Compound  Space group  Case  Method  Remark  Result  measured
Sr2BiV3O11  P-1  -  r2SCAN+U  -  K_0 70 GPa  -
Mg₈FeAl₁₅O₃₂  R3̄m, no. 166  -  hybrid DFT (HSE06)  -  theoretical band gap E_g 4.1 eV  -
SiSe (silicon monoselenide)  Cmc2₁, no. 36  -  r2SCAN+rVV10  -  magnetization M 0.0 μ_B/atom  -
Ti₂Ta₂Ni₂C  I4̄m2, no. 119  (101) slab  RPBE  -  RPBE-calculated nitrogen adsorption energy ΔE_N* -2.29 eV  -
Ca2Pt2Si  C2/c  neutral Pt vacancy, Pt-rich  DFT (r2SCAN)  -  formation energy E_f 2.9 eV  -
cubic pyrochlore calcium pyroniobate  -  (211) slab  band alignment in G0W0 (on r2SCAN's bands)  a learned potential puts a cut that couldn't be used 0.31 J/m² lower; the crystal distorts in a learned potential  G0W0 ionization potential 6.47 eV; E_vac − E_CBM (G0W0, most stable face) 2.86 eV  -
SrS₃ (strontium trisulfide)  P4̄2₁m, no. 113  -  DFT (r2SCAN)  -  magnetization M 0.0 μ_B/atom  -
Hf₂NbAl  Cmcm, no. 63  (001) slab  DFT (r2SCAN)  -  E_vac − E_F 4.3 eV  -
KNaAg2GeS4  F222  -  hybrid DFT (HSE06)  -  theoretical band gap E_g 2.5 eV  -
HfTe2  P-3m1  scheme: MBD-FI, parts: layers  the tool for HSE06 with many-body dispersion  -  HSE06 exfoliation energy without dispersion correction -1.6 meV/Å²  -
C40 niobium digermanide  -  spin polarization neglected  DFT (r2SCAN)  -  theoretical density 8.15 g/cc; cohesive energy E_c 5.06 eV/atom; density of states at the Fermi energy 0.471 per eV per atom  NbGe2 (CrSi2 type, P6222): density 8.295 g/cm³ (X-ray density)
Tl₂ZrTe₃  P2₁/m, no. 11  -  r2SCAN+rVV10  -  K_0 29 GPa  -
Cu₂In₂Se₃S  C2, no. 5  -  HSE06+D3  -  magnetization M 0.0 μ_B/atom  -
Bi₇TiRu₁₆O₄₈  P3̄1m, no. 162  -  DFT (r2SCAN)  -  theoretical band gap E_g 0.0 eV  -
Ag₂HgGeS₄  Pc, no. 7  pair: Ag Hg  PET-MAD, in a cluster expansion on structures that the potential relaxed and DFT didn't  -  order–disorder transition temperature from an MLIP-based cluster expansion 350 K; onset temperature of the fully disordered phase (ML-potential cluster expansion) 640 K; proportion of antisites at 1000 K predicted by a cluster expansion of machine learning interatomic potential energies 63.4 %; E_ord (MLIP-CE) 13 meV/atom  -
RbGdPdO3  C2/m  -  r2SCAN+rVV10  -  magnetization M 0.0 μ_B/atom  -